Computed values

compound & space group & case & functional & remark & decrease in the lattice contribution to the thermal conductivity at 300 K [%] & excess thermal resistivity at 300 K [m K/kW] \\
\hline
3C-SiC & F-43m & interstitial Mn, charge +2, 5 unpaired electrons, no free-carrier scattering, 1e20 defects/cm³ & r²SCAN + T-matrix and Boltzmann transport & this method missed its lab check on dopants that give free carriers; the defect's scattering is probably a little low; leaves out scattering by the defect's spin or reorientation; may not be converged in the phonon mesh & 56 & 2.5 \\